Cs2Cd2O3 (space group #11) by r²SCANh → net magnetization 0.00 μB per atom
SrLaCrGeO6 (space group #216) by r²SCAN+rVV10 → net magnetization 0.00 μB per atom
cesium oxide (Cs2O) (space group #164), (01-13) surface plane by r²SCAN+rVV10 → surface energy γ 0.19 J/m²
ordered Mg0.5Cd0.5Se (space group #122) by r²SCAN+rVV10 → D_calc 4.50 g/cc, ΔE vs. competing phases 13 meV per atom, atomization energy per atom 3.22 eV/atom
Tl6Ti2O7 (space group #148) by r2SCAN → r2SCAN high-frequency relative permittivity 6.55
ordered Hg0.75Zn0.25S (space group #121) by r2SCAN → theoretical minimum vertical gap between the valence and conduction bands 0.36 eV
CaCdBe(SeO4)F4(100) surface (space group #119) by r2SCAN → ionisation energy 8.43 eV
La3GaC (space group Pnma), (100) surface by r2SCAN → work function Φ 2.09 eV
CdZnMn2Te4 (space group #111) by r²SCAN+rVV10 → net magnetization 0.00 μB per atom
Mg3Mn2Ti5N10 (space group #11) by r2SCAN → D_calc 4.87 g/cc, ΔE vs. competing phases 17 meV per atom, atomization energy per atom 5.58 eV/atom, Fermi-level density of states 0.25 per eV per atom
α-gallium oxyhydroxide (space group #62) by r2SCAN → energy of the next band above the CBM at the same k-point, relative to the CBM 2.50 eV, minimum splitting between the top two valence bands near the VBM 0.00 eV, lowest hole effective mass in any crystal direction 3.60 m_e, highest hole effective mass in any crystal direction 4.81 m_e, abs(E_v↑ − E_v↓) 0.00 eV, VB1–VB2 splitting at the VBM 0.22 eV
CuVO4 (space group C2/c) by r²SCAN+U → shear modulus 11 GPa, E 26 GPa
Y6ZrN6F2 (space group #166) by r2SCAN → bulk elastic modulus 125 GPa
Rb3GdSc2O6 (space group #122) by HSE06 (remark: the magnetic order is undecided) → maximum magnetic moment on an individual atom 6.81 Bohr magnetons, saturation magnetic polarisation J_s 0.33 T, magnetic energy difference ΔE = E_other − E_FM (lowest-energy other order) 0.0 meV per magnetic atom
TiWSiO7 (space group P21) by r2SCAN → D_calc 3.71 g/cc, ΔE vs. competing phases 81 meV per atom, atomization energy per atom 6.47 eV/atom
betaII-lithium orthovanadate(230) surface by r2SCAN → surface energy γ 0.56 J/m²
AgMgInS3 (space group #9) by HSEsol → theoretical energy gap 2.29 eV
PtTi2O6 (space group #162) by r2SCAN → bulk elastic modulus 242 GPa
Li5InO4 (space group #59) by HSE06 → theoretical minimum vertical gap between the valence and conduction bands 4.35 eV, D_calc 3.35 g/cc, ΔE vs. competing phases 66 meV per atom
CaPbScTaO6 (space group R3) by r2SCAN → D_calc 7.27 g/cc, ΔE vs. competing phases 27 meV per atom, atomization energy per atom 6.42 eV/atom
DyAg3Te3 (space group #148) by HSE06 (remark: 4f levels left out) → theoretical energy gap 1.74 eV
LiReO3 (space group #56) by r2SCAN → cell volume per atom 9.2 Å^3/atom
Li4Ba6Mg2NF17 (space group #65) by HSE06 → theoretical energy gap 2.96 eV
HfMo3C3 (space group #221) by r2SCAN → cell volume per atom 11.9 Å^3/atom